Computed values

According to TASK, SrZnF4 (I41/a) has a calculated excess of the least direct gap over the band gap in TASK of 0.00 eV.
At the PBEsol level, 45 nm of Si with 1×10²¹ cm⁻³ P on 1×10¹⁸ cm⁻³ B, after 0.0027 s at 1250 °C with 0.48 times the interstitials shows a drive-in of 5.36 nm, a sheet resistance of 103 Ω/sq, a slope at the junction of 0.618 nm/decade and an active dopant at the surface of 42.6 10¹⁹ cm⁻³.
At the DFT (PBEsol) level, KBi2CuS4 (Cmc21) shows a magnetic moment of 0.00 μB/atom.
At the vdW-DF3-opt2 level, a (110) slab of double perovskite caesium sodium bismuth chloride (a different cut) (remark: may be polar) shows a surface energy of 0.73 J/m2.
At the DFT (r2SCAN) level, the (0001) surface of HfPt3 (R-3m) shows a surface energy of 1.89 J/m2.
At the DFT (r2SCAN) level, PdPtAs (P-62m) shows a formation energy of -0.26 eV/atom.
At the hybrid DFT (HSE06) level, Ba(N3)2 (P21/m) shows a calculated least direct gap of 5.09 eV.
According to r²SCAN+rVV10, CaGa (No. 63) has a formation energy of -0.54 eV/atom.
At the DFT (r2SCAN) level, ordered Ba0.2Sr0.8O (No. 12) shows a formation energy of -2.92 eV/atom.
At the band alignment in G0W0 (on r²SCAN's bands) level, a (010) slab of wolframite-type magnesium molybdate shows an ionisation energy by G0W0 of 7.94 eV and an electron affinity by G0W0 at the most stable face of 3.64 eV.
At the DFT (r2SCAN) level, a (0001) slab of cupric selenide (No. 164) shows a surface energy of 0.07 J/m2.
According to r²SCAN, Ge, doped with 10^20.1 cm⁻³ Ga, grown at 575 °C (remark: an upper limit) has a log10 of the compensating charge per cm³ of 12.